[transition-state theory on ωB97M-V//r²SCAN+rVV10] a-Al₂O₃ slab with 7.2 surface OH per nm², reaction O-H* + Ru(tmm)(CO)3 → O-Ru(CO)3(tmm·H)* (Ru(tmm)(CO)3 = tricarbonyl(trimethylenemethane)ruthenium) at a full inhibitor layer of ethanol (bound by EtOH + OH* → C2H5O* + H2O; 5.4 per nm²), less one molecule per cell,, surface cell area 1.11 nm², p = 10 Pa (remark: not checked against measurements; one patch of a glass that a learned potential made; the product can fall back, so it assumes a further step that takes 1 s; the slab has a lower form; with estimated vibrations): log10 of the net rate per site in s⁻¹, ignoring competing reactions (150 °C) = -33.8, log10 of the net rate per site in s⁻¹, ignoring competing reactions (250 °C) = -30.1, log10 of the net rate per site in s⁻¹, ignoring competing reactions (350 °C) = -27.5
[transition-state theory on rev-vdW-DF2//r²SCAN+rVV10] amorphous Si3N4 with 4.3 NH2 and 4.3 NH per nm², reaction N-H* + Mo(C6H6)2 → N-Mo(C6H6)(C6H6·H)*, 1.16 nm² cell, gas at 10 Pa (remark: this method missed its lab check on sticking probabilities; a lower path may exist; a structure isn't fully relaxed; an approximate top, which may be no true saddle; its edge-sharing tetrahedra may be unusually reactive; one patch of a glass that a learned potential made; the product can fall back, so it assumes a further step that takes 1 s; the slab has a lower form): log10 of the net rate per site in s⁻¹, ignoring competing reactions (150 °C) = -18.9, log10 of the net rate per site in s⁻¹, ignoring competing reactions (250 °C) = -18.0, log10 of the net rate per site in s⁻¹, ignoring competing reactions (350 °C) = -17.3, log10 of the net rate per site in s⁻¹, ignoring competing reactions (450 °C) = -16.8
[transition-state theory on HSE06-D3(BJ)//r²SCAN+rVV10] SiOCH, modeled as methylated amorphous SiO₂ with 2.8 Si-CH₃ and 1.4 OH per nm², reaction O-H* + SiHCl3 → O-SiCl3* + H2, surface cell area 1.45 nm², p = 10 Pa (remark: r2SCAN+rVV10 missed its lab check on sticking probabilities; one patch of a glass that a learned potential made; the slab may have a lower form; with estimated vibrations): log10 of the net rate per site in s⁻¹, ignoring competing reactions (150 °C) = -12.5, log10 of the net rate per site in s⁻¹, ignoring competing reactions (250 °C) = -10.2, log10 of the net rate per site in s⁻¹, ignoring competing reactions (350 °C) = -8.7, log10 of the net rate per site in s⁻¹, ignoring competing reactions (450 °C) = -7.5
[transition-state theory on optB88-vdW//r²SCAN+rVV10] pristine Ru(0001), reaction PhNMe2 → C8H10N* + H* (by C-H scission; PhNMe2 = N,N-dimethylaniline), surface cell area 1.01 nm², p = 10 Pa (remark: r2SCAN+rVV10 missed its lab check on sticking probabilities; assumes that the H is carried off): log10 of the net rate per site in s⁻¹, ignoring competing reactions (150 °C) = 4.2, log10 of the net rate per site in s⁻¹, ignoring competing reactions (250 °C) = 4.3, log10 of the net rate per site in s⁻¹, ignoring competing reactions (350 °C) = 4.3, log10 of the net rate per site in s⁻¹, ignoring competing reactions (450 °C) = 4.3
[transition-state theory on rev-vdW-DF2//r²SCAN+rVV10] pristine Si–Co–Si trilayer-terminated CoSi₂(111), reaction H2 → H* + H*, surface cell area 1.10 nm², p = 10 Pa (remark: r2SCAN+rVV10 missed its lab check on barriers; assumes that the H is carried off): log10 of the net rate per site in s⁻¹, ignoring competing reactions (150 °C) = -0.5, log10 of the net rate per site in s⁻¹, ignoring competing reactions (250 °C) = 0.6, log10 of the net rate per site in s⁻¹, ignoring competing reactions (350 °C) = 1.3, log10 of the net rate per site in s⁻¹, ignoring competing reactions (450 °C) = 1.8
[transition-state theory on optB88-vdW//r²SCAN+rVV10] bare W(110), reaction MoCl5 → MoCl5* (between the inhibitors) at a full inhibitor layer of butylamine (bound by BuNH2 → C4H10N* + ½ H2; 6.1 per nm²), less one molecule per cell,, 1.48 nm² cell, gas at 10 Pa (remark: not checked against measurements; from a constrained structure, not a true saddle; the adsorbed precursor is ionized, so this holds only at about one per cell; the top may be a constrained point on the way into the layer; with estimated vibrations): log10 of the net rate per site in s⁻¹, ignoring competing reactions (250 °C) = 3.4, log10 of the net rate per site in s⁻¹, ignoring competing reactions (400 °C) = 3.2, log10 of the net rate per site in s⁻¹, ignoring competing reactions (550 °C) = 0.2
[transition-state theory on optB88-vdW//r²SCAN+rVV10] bare Mo(110), reaction MoCl5 → MoCl4* + Cl* at a full inhibitor layer of butanal (bound by butanal → C4H7O* + ½ H2; 5.9 per nm²), less one molecule per cell,, 1.54 nm² cell, gas at 10 Pa (remark: not checked against measurements; each molecule is taken to wait as the bound ion; from a constrained structure, not a true saddle; other bonds change too; the adsorbed precursor is ionized, so this holds only at about one per cell; the inhibitors move aside, over an unknown barrier; the product can fall back, so it assumes a further step that takes 1 s; the top may be a constrained point on the way into the layer; with estimated vibrations): log10 of the net rate per site in s⁻¹, ignoring competing reactions (250 °C) = -1.7, log10 of the net rate per site in s⁻¹, ignoring competing reactions (400 °C) = 0.0, log10 of the net rate per site in s⁻¹, ignoring competing reactions (550 °C) = -1.3
[transition-state theory on rev-vdW-DF2//r²SCAN+rVV10] a-HfO₂ slab with 6.7 surface OH per nm², reaction O-H* + SiMe3(NHSiMe3) → O-SiMe3* + SiMe3(NH2) (SiMe3(NHSiMe3) = hexamethyldisilazane), surface cell area 1.19 nm², p = 10 Pa (remark: this method missed its lab check on sticking probabilities; a lower path may exist; one patch of a glass that a learned potential made): log10 of the net rate per site in s⁻¹, ignoring competing reactions (150 °C) = -4.9, log10 of the net rate per site in s⁻¹, ignoring competing reactions (250 °C) = -4.6, log10 of the net rate per site in s⁻¹, ignoring competing reactions (350 °C) = -4.4, log10 of the net rate per site in s⁻¹, ignoring competing reactions (450 °C) = -4.3
[transition-state theory on rev-vdW-DF2//r²SCAN+rVV10] bare C54-TiSi2(001), reaction Hf(NMe2)4 → Hf(NMe2)3* + NMe2* (Hf(NMe2)4 = tetrakis(dimethylamido)hafnium) at a full inhibitor layer of acetylacetone (enol) (bound by Hacac → C5H7O2* + H*; 2.6 per nm²), 1.57 nm² cell, gas at 10 Pa (remark: not checked against measurements; no saddle was found; the product can fall back, so it assumes a further step that takes 1 s; the products lie above the transition state; the slab has a lower form; with estimated vibrations): log10 of the net rate per site in s⁻¹, ignoring competing reactions (150 °C) = -48.4, log10 of the net rate per site in s⁻¹, ignoring competing reactions (250 °C) = -42.8, log10 of the net rate per site in s⁻¹, ignoring competing reactions (350 °C) = -38.9
[transition-state theory on r²SCAN+rVV10] bare (100) face of TiN, reaction benzotriazole → C6H5N3* (with its ring open), surface cell area 1.16 nm², p = 10 Pa (remark: this method missed its lab check on sticking probabilities; the product can fall back, so it assumes a further step that takes 1 s): log10 of the net rate per site in s⁻¹, ignoring competing reactions (150 °C) = 4.4, log10 of the net rate per site in s⁻¹, ignoring competing reactions (250 °C) = 4.3, log10 of the net rate per site in s⁻¹, ignoring competing reactions (350 °C) = 3.6, log10 of the net rate per site in s⁻¹, ignoring competing reactions (450 °C) = 1.3